Calculated properties

| Crystal | Symmetry | System | Functional | Result |
|---|---|---|---|---|
| GaRuO4 | P2/c | - | r2SCAN | volume 10.2 Å³/atom |
| GaV8 | C2/m, monoclinic | - | r2SCAN | total magnetic moment per atom 0.00 μ_B/atom |
| Ag2In2S3Se | C2, monoclinic | gap: HSE06, wavelength: 589, thickness: 500 | r2SCAN with independent particles and HSE06's gap, at long wavelengths | n(0) (IPA) 2.53; Δn(ω→0) in the IPA 0.042 |
| Ca3Cl8Tl2 | C2/m, monoclinic | - | r2SCAN | total magnetic moment per atom 0.00 μ_B/atom |
| Cu8Mg4Ge4Te15Se | Cm | - | HSEsol | enthalpy of formation -0.39 eV atom⁻¹ |
| Gd2W4O15 | P21/c | - | r2SCAN+U | theoretical density 6.24 g/cc; decomposition energy (negative if stable) 28 meV atom⁻¹ |
| rock-salt CaO | Fm-3m | - | r2SCAN with spin-orbit coupling, ΔSCF | ΔE_Stokes(Bi³⁺) 0.28 eV |
| Lu2O11Te4 | C2/c, monoclinic | - | HSE06 | calculated min. direct gap 4.78 eV; theoretical density 7.06 g/cc; decomposition energy (negative if stable) 4 meV atom⁻¹ |